Computed values

LiCuPa₂Se₆ (P1) by r2SCAN+rVV10 -> calculated smallest direct gap including spin–orbit coupling (SOC) 1.13 eV
Rb₃K₂IO₆ (C2/m) by DFT-r2SCAN -> calculated smallest direct gap including spin–orbit coupling (SOC) 2.43 eV